{"compound": "Mg3Cd2HgTe6", "space_group": "P3m1", "method": "hybrid DFT (HSE06)", "theoretical widest gap in the density of states around EF [eV]": 1.341, "theoretical HOMO-LUMO gap [eV]": 1.341}